DFT results

* GaN(0001), with NH2 on three in four of the top Ga atoms and NH3 on the rest, after adsorbing 1.0 HF per nm², 1.05 nm² cell: r2SCAN+rVV10 (remark: the polar slab has an unscreened field) mean Bader charge before modification of surface Ga bonded to 1 F of the added atoms 1.69 e, average Bader charge on surface Ga atoms with 1 added F, after surface modification 1.76 e, mean Ga–N back-bond length before modification, for back bonds that stay intact, surface Ga bonded to 1 of the added F 1.948 angstrom, final mean length of surviving Ga–N back bonds at surface Ga coordinated by 1 added F 1.918 angstrom